low-density a-InGaZnO₄ (ρ = 5.24 g/cm³), O atom (bonded to 2 In, 1 Ga and 1 Zn; 2.99 Å from the defect) at an O vacancy holding two H (charge 0; as two H on metals; the missing O was bonded to 2 In and 2 Zn; nearest metals In at 1.9 Å, In at 2.2 Å, Zn at 2.3 Å, Zn at 2.3 Å and Ga at 3.4 Å) by r2SCAN (remark: not checked against measurements; a learned potential made the glass; with the core hole its sign may differ) -> initial-state O 1s binding-energy shift (relative to its element's mean in the defect-free film) 0.03 eV, initial-state O 1s binding-energy shift (relative to the same atom without the defect) -0.06 eV